First-principles data

compound & system & theory & remark & result \\
\hline
aluminium nitride (AlN) & Ge–vacancy defect pair (GeAl–VN), charge 0, atom: Al with 3 N at 1.89 to 1.91 Å, 1.8 Å from the defect & PBEsol ΔSCF on r2SCAN geometries & such values missed their lab check, which had only other elements & Al 2p core-electron binding energy shift (ΔCEBE) relative to the pristine lattice -0.11 eV \\
orthorhombic HfO2(100) on amorphous Al2O3 & Al atom (bonded to 5 O at 1.76 to 1.95 Å; 5.0 Å into the amorphous Al2O3 from the interface) in a stack & PBEsol ΔSCF on HSE06 geometries & atoms' shifts narrowly missed their lab check; one small model of the interface; the frozen core made Al's shifts 12% off in test molecules & Al 2p CLS vs. mean BE inside a-Al₂O₃ -0.05 eV; initial-state Al 2p CLS (vs. a-Al₂O₃ interior average) -0.03 eV; final-state part of the Al 2p CLS (vs. a-Al₂O₃ interior mean) -0.02 eV \\
pseudomorphic Al0.25Ga0.75N on GaN(0001) & Al atom (bonded to 3 N at 1.88 to 1.89 Å; 1.9 Å from the defect's centre; 1.0 Å into the Al0.25Ga0.75N from the interface at the N face (000-1) of GaN) at an N vacancy (charge 0; spin moment 1 μB; 0.9 Å into the GaN from the interface at the N face (000-1) of GaN) in a stack & HSE06 ΔSCF & atoms' shifts narrowly missed their lab check; one small model of the interface; the alloy is an ordered stand-in; the mean of any spin-split line; includes a move of the unpaired electrons, which photoemission may not show; the frozen core made Al's shifts 12% off in test molecules & EB(Al 2p) − ⟨EB⟩(Al 2p inside defect-free Al₀.₂₅Ga₀.₇₅N) 0.02 eV \\
Al₂O₃-covered Si(001) & Al atom (bonded to 6 O at 1.85 to 2.10 Å; 6.2 Å into the amorphous Al2O3 from the interface) in a stack & PBEsol ΔSCF on HSE06 geometries & atoms' shifts narrowly missed their lab check; one small model of the interface; the frozen core made Al's shifts 12% off in test molecules & Al 2p CLS vs. mean BE inside a-Al₂O₃ -0.28 eV; initial-state Al 2p CLS (vs. a-Al₂O₃ interior average) -0.14 eV; final-state part of the Al 2p CLS (vs. a-Al₂O₃ interior mean) -0.14 eV \\